Calculated properties

## Fe(CO)4⁻ formation from gaseous Fe(CO)4(PH3) by electron-induced dipolar dissociation with loss of PH3⁺
ωB97M-V//ωB97X-D3(BJ) results
remark: not checked against measurements; the double hybrid and the other functionals disagree
thermodynamic threshold energy at 0 K: 9.05 eV

## the gas-phase dissociative ionization e⁻ + Si(OH)(OMe)3 → Si(OMe)3⁺ + OH + 2 e⁻
PBE0-D3(BJ)//ωB97X-D3(BJ) results
remark: not checked against measurements
thermodynamic threshold energy at 0 K: 11.81 eV

## gas-phase dissociative electron attachment e⁻ + SnMe2(OMe) → SnMe(OMe) + CH3⁻
ωB97M-V//ωB97X-D3(BJ) results
remark: not checked against measurements
thermodynamic threshold energy at 0 K: 1.20 eV

## gas-phase dissociative electron attachment e⁻ + SiEt3 → SiEt2 + C2H5⁻
r2SCAN-D4//ωB97X-D3(BJ) results
remark: not checked against measurements
thermodynamic threshold energy at 0 K: 3.02 eV

## the gas-phase dissociative electron attachment e⁻ + RuMeCl → RuCl + CH3⁻
CCSD(T)//ωB97X-D3(BJ) results
remark: not checked against measurements; a ground state's spin is unsure
thermodynamic threshold energy at 0 K: 2.29 eV

## the gas-phase ion-pair formation e⁻ + MgI → Mg⁺ + I⁻ + e⁻
ωB97M-V//ωB97X-D3(BJ) results
remark: not checked against measurements
thermodynamic threshold energy at 0 K: 6.45 eV

## the gas-phase ion-pair formation e⁻ + SiMe3(NHtBu) → SiMe3⁻ + NHtBu⁺ (rearranged) + e⁻
ωB97M-V//ωB97X-D3(BJ) results
remark: not checked against measurements
thermodynamic threshold energy at 0 K: 8.44 eV

## reaction Ni(CO)2(g) + e⁻ → Ni(CO)⁺(g) + CO(g) + 2e⁻
B2GP-PLYP-D3(BJ)//ωB97X-D3(BJ) results
remark: not checked against measurements
thermodynamic threshold energy at 0 K: 10.74 eV